Task: estimate the GGA-PBEsol result for MnFeSn4 (No. 97).
Answer: density of states within about 0.2 eV of the Fermi level 0.644 states/eV per atom, spin polarisation near the Fermi level -19.62 % and largest spin moment on one atom 2.460 μB

Task: estimate the DFT-LDA result for RbTlF4 (P4/mbm).
Answer: calculated band gap 2.0 eV

Task: estimate the GLLB-SC result for OsGa3 (P42/mnm).
Answer: electron effective mass 0.63 electron masses

Q: What does GGA-PBE give for PdNiSi (No. 216)?
A: The lowest optical phonon at the zone centre (negative if imaginary) is 193.8 cm⁻¹.

Q: What does r²SCAN give for M'-YTaO4 (P2/c) (started as Pc)?
A: The energy relative to the P2/c structure is 0.00 meV/atom.

Q: What does r²SCAN give for Rh5PtB6 (No. 155) (-1% biaxial strain in the (0001) plane)?
A: The calculated band gap is 0.0 eV.

Q: What does MACE-MPA-0 (machine-learned potential) give for K6TaNbSe16 (No. 5)?
A: The volume is 32 Å³ per atom.

Q: What does DFT-LDA give for BaSrHfZrO6 (P2/m) (remark: doubtful: the result may have an error that comes from the set-up or the analysis)?
A: The electron effective mass is 0.49 electron masses.

Q: What does BLYP give for Na4RuPtSb4 (No. 12) (+0.75% uniaxial strain along [010])?
A: The density of states within about 0.2 eV of the Fermi level is 0.459 states/eV per atom.

Task: estimate the PW91 result for Cd2AsCl (P3m1) (-1% uniaxial strain along [0001]).
Answer: energy relative to the unstrained cell 0.226 meV/atom and uniaxial stress, positive in tension -0.213 GPa

Q: What does SevenNet-l3i5 (machine-learned potential) give for ThOs2B2 (No. 70) (+1.5% biaxial strain in the (010) plane, other dimensions held)?
A: The energy relative to the unstrained cell is 9.816 meV/atom and the mean in-plane stress, positive in tension is 6.613 GPa.

Q: What does PET-OMAD-S+D3(BJ) (machine-learned potential) give for HfF2I2 (Cmmm) (at 0.5 GPa) (remark: without LO-TO splitting)?
A: The highest zone-center phonon is 460 cm⁻¹.

Task: estimate the DFT-LDA result for MgZn3SSe3 (No. 6) (-1% biaxial strain in the (001) plane).
Answer: electron effective mass 0.13 electron masses

Task: estimate the PBE0@PBE result for Si2N2O (No. 36) (-4.5% biaxial strain in the (010) plane, other dimensions held).
Answer: calculated band gap 8.0 eV

Task: estimate the GGA-PBEsol result for H2TiWO6 (No. 146).
Answer: formation energy -1.9 eV per atom

Task: estimate the HSE06@PBE result for an isolated sheet of ZrMo2O8 (+0.5% biaxial strain in its plane).
Answer: electron affinity 4.9 eV